crystal & system & functional & remark & result \\
\hline
Cu diffusion along the coherent interface of Al(111) with Ti-terminated TiN(111) & domain-matched at 1:1 surface unit cells, 0° twist, TiN carrying strains of -5.6% and -5.6% & RPBE & the same calculation in r2SCAN missed its lab check; an idealized interface & activation energy for diffusion along [$\bar{1}$01] (including any defect formation energy) 1.09 eV; activation energy for diffusion along [1$\bar{2}$1] (including any defect formation energy) 1.09 eV; change in diffusion activation energy from bulk to boundary (direction of lowest activation energy) -0.05 eV; activation energy of the triple product sδD_gb minus that of bulk diffusion (easiest direction) -0.04 eV \\
diffusion of titanium in bulk copper & - & DFT-PBEsol & the same calculation in r2SCAN missed its lab check & activation energy for diffusion (including any defect formation energy) 1.98 eV \\